Simulation summary

Task: estimate the r2SCAN meta-GGA result for an interstitial C atom (C_i) in t-HfO2.
Answer: nearest-neighbour C–O distance, charge state -2 1.43 angstrom